DFT results

Crystal; Space group; Functional; DD-r²SCANH direct–fundamental gap difference Eg,dir − Eg [eV]
MgHgSe2; I-42d; DD-r2SCANH with spin-orbit coupling; 0.00
GaPO4; I-4; DD-r2SCANH with spin-orbit coupling; 0.30